With HSE06 hybrid DFT, we obtain for Zn₂VN₃ (Cmc2₁) a HSE06 hole complexity factor of 1.9, a smallest principal hole effective mass (HSE06) of 0.67 m₀, a largest principal hole effective mass (HSE06) of 2.37 m₀, a minimum same-k energy spacing between the topmost valence band and the next near the valence band maximum in HSE06 of 0.65 eV, an assured valence-band Fermi surface complexity factor Nv*K* from HSE06 of 1.9 and an assured hole density-of-states effective mass (HSE06) of 1.81 m₀. With HSE06 hybrid DFT, we obtain for CuAl3As2Se2 (P-4m2) a HSE06 hole complexity factor of 1.0, a smallest principal hole effective mass (HSE06) of 0.70 m₀, a largest principal hole effective mass (HSE06) of 1.12 m₀, a minimum same-k energy spacing between the topmost valence band and the next near the valence band maximum in HSE06 of 0.06 eV, an assured valence-band Fermi surface complexity factor Nv*K* from HSE06 of 1.0 and an assured hole density-of-states effective mass (HSE06) of 0.79 m₀. With HSE06 hybrid DFT, we obtain for calcite-type GaBO₃ (R3̄c) a HSE06 hole complexity factor of 5.0, a smallest principal hole effective mass (HSE06) of 2.04 m₀, a largest principal hole effective mass (HSE06) of 3.28 m₀, a minimum same-k energy spacing between the topmost valence band and the next near the valence band maximum in HSE06 of 0.01 eV, an assured valence-band Fermi surface complexity factor Nv*K* from HSE06 of 2.4 and an assured hole density-of-states effective mass (HSE06) of 3.42 m₀. Calculations on Cd₂OSe (I4̄2d) with HSE06 hybrid DFT yield a HSE06 hole complexity factor of 2.1, a smallest principal hole effective mass (HSE06) of 0.49 m₀, a largest principal hole effective mass (HSE06) of 3.59 m₀, a minimum same-k energy spacing between the topmost valence band and the next near the valence band maximum in HSE06 of 0.27 eV, an assured valence-band Fermi surface complexity factor Nv*K* from HSE06 of 2.1 and an assured hole density-of-states effective mass (HSE06) of 1.68 m₀. Calculations on YIn₃S₆ (P2₁/m) with HSE06 hybrid DFT yield a HSE06 hole complexity factor of 2.5, a smallest principal hole effective mass (HSE06) of 0.90 m₀, a largest principal hole effective mass (HSE06) of 5.77 m₀, a minimum same-k energy spacing between the topmost valence band and the next near the valence band maximum in HSE06 of 0.22 eV, an assured valence-band Fermi surface complexity factor Nv*K* from HSE06 of 2.5 and an assured hole density-of-states effective mass (HSE06) of 2.58 m₀. Calculations on ZnAl₂O₄ spinel (Fd3̄m) with HSE06 hybrid DFT yield a HSE06 hole complexity factor of 9.7, a smallest principal hole effective mass (HSE06) of 1.82 m₀, a largest principal hole effective mass (HSE06) of 1.82 m₀, a minimum same-k energy spacing between the topmost valence band and the next near the valence band maximum in HSE06 of 0.00 eV, an assured valence-band Fermi surface complexity factor Nv*K* from HSE06 of 7.9 and an assured hole density-of-states effective mass (HSE06) of 6.80 m₀. Calculations on LaCuOTe (P4/nmm) with HSE06 hybrid DFT yield a HSE06 hole complexity factor of 1.2, a smallest principal hole effective mass (HSE06) of 0.35 m₀, a largest principal hole effective mass (HSE06) of 1.99 m₀, a minimum same-k energy spacing between the topmost valence band and the next near the valence band maximum in HSE06 of 0.31 eV, an assured valence-band Fermi surface complexity factor Nv*K* from HSE06 of 1.2 and an assured hole density-of-states effective mass (HSE06) of 0.54 m₀. Calculations on InAl₂As₃ (Cc) with HSE06 hybrid DFT yield a HSE06 hole complexity factor of 1.6, a smallest principal hole effective mass (HSE06) of 0.47 m₀, a largest principal hole effective mass (HSE06) of 0.60 m₀, a minimum same-k energy spacing between the topmost valence band and the next near the valence band maximum in HSE06 of 0.01 eV, an assured valence-band Fermi surface complexity factor Nv*K* from HSE06 of 1.6 and an assured hole density-of-states effective mass (HSE06) of 0.73 m₀.